Simulation summary

Compound, Space group, System, Method, Result
Sn5S2SeTe2, "I4mm, tetragonal", -, mTASK, power reflection coefficient at 589 nm 53.18 %; refractive index at a wavelength of 589 nm 4.706; absorption index k at 589 nm 2.765; refractive index at a wavelength of 193 nm 1.041; absorption index k at 193 nm 1.782
In5GaP3Sb3, "P3m1, trigonal", -, PBEsol, power reflection coefficient at 589 nm 41.15 %; refractive index at a wavelength of 589 nm 4.073; absorption index k at 589 nm 1.396; refractive index at a wavelength of 193 nm 0.865; absorption index k at 193 nm 2.224
Ca2SnGeO6, "I4/m, tetragonal", on the lattice of Ca2TiGeO6, G0W0+BSE, power reflection coefficient at 589 nm 10.36 %; refractive index at a wavelength of 589 nm 1.949
SrTa2O6 (strontium tantalum oxide), "P4/mmm, tetragonal", "+2% biaxial strain in the (001) plane, other dimensions held", HSE06+BSE, power reflection coefficient at 589 nm 16.13 %; refractive index at a wavelength of 589 nm 2.342